DFT results

Crystal	Symmetry	System	Theory	Result
C2 Nb1 Si1	P3m1, trigonal	substitutional nitrogen on the carbon site (next to 3 Nb and 1 Si), with 25% nitrogen	optB88-vdW	near-Fermi-level density of states (DOS, window half-width ≈ 0.4 eV) 0.407 states/eV per atom
Li7 Mg1	P-6m2, hexagonal	neutral hydrogen interstitial defect, simulation box of 48 atoms	DFT (PBE)	near-Fermi-level density of states (DOS, window half-width ≈ 0.4 eV) 0.433 states/eV per atom
Ge2 Hf1 Ti1	Amm2, orthorhombic	-	PBE+SOC	near-Fermi-level density of states (DOS, window half-width ≈ 0.4 eV) 0.510 states/eV per atom
CsEuSi4	Pmmm	Sn substituting for Si (8-fold site), 1 in 16	r2SCAN meta-GGA	near-Fermi-level density of states (DOS, window half-width ≈ 0.4 eV) 1.019 states/eV per atom; spin polarization around the Fermi energy 69.26 %; total spin magnetic moment of the cell 27.7 Bohr magnetons; highest spin magnetic moment among all atomic sites 6.706 Bohr magnetons